Simulation summary

compound & symmetry & theory & result \\
\hline
Mg8Pt2Au & C2/m & DFT (r2SCAN) & real dielectric function ε_1(633 nm) -17; imaginary relative permittivity (2nk) at 633 nm 16 \\
HfRh3B & Pm-3m & DFT (r2SCAN) & calculated SOC-corrected band gap 0.00 eV \\